Calculated properties

Task: estimate the DFT (r2SCAN) result for carbon at an interstitial site in TiMoAl6 (P4/mmm, tetragonal).
Answer: binding energy of one added C atom -1.30 eV, volume that one added C atom takes up 7.2 Å³ and change of the cell's net moment with one C atom added 0.00 μB

Q: What does DFT (r2SCAN) give for carbon at an interstitial site in Pt3Sn2Sb4 (Pm, monoclinic)?
A: The binding energy of one added C atom is -3.97 eV, the volume that one added C atom takes up is 7.0 Å³ and the change of the cell's net moment with one C atom added is 0.00 μB.

Task: estimate the DFT (r2SCAN) result for carbon at an interstitial site in YZr2N3 (I4/mmm, tetragonal).
Answer: binding energy of one added C atom -2.96 eV, volume that one added C atom takes up 12.6 Å³ and change of the cell's net moment with one C atom added 0.00 μB

Q: What does DFT (r2SCAN) give for carbon at an interstitial site in HfTi2N4 (Cmcm, orthorhombic)?
A: The binding energy of one added C atom is -0.97 eV, the volume that one added C atom takes up is 9.1 Å³ and the change of the cell's net moment with one C atom added is 0.00 μB.

Task: estimate the DFT (r2SCAN) result for a carbon self-interstitial in Ti5NbC4 (C2/m, monoclinic).
Answer: binding energy of one added C atom 2.51 eV, volume that one added C atom takes up 1.7 Å³ and change of the cell's net moment with one C atom added -2.46 μB

Q: What does r2SCAN+U give for carbon at an interstitial site in CaNiVO(PO4)2 (Pnma, orthorhombic)?
A: The binding energy of one added C atom is -4.58 eV, the volume that one added C atom takes up is 16.0 Å³ and the change of the cell's net moment with one C atom added is 0.00 μB.

Q: What does DFT (r2SCAN) give for carbon at an interstitial site in Zr3N (R-3c, rhombohedral)?
A: The binding energy of one added C atom is 1.54 eV, the volume that one added C atom takes up is 2.5 Å³ and the change of the cell's net moment with one C atom added is 0.00 μB.

Task: estimate the DFT (r2SCAN) result for carbon at an interstitial site in antifluorite Mg2Ge (remark: may include the filling of a band).
Answer: binding energy of one added C atom -3.22 eV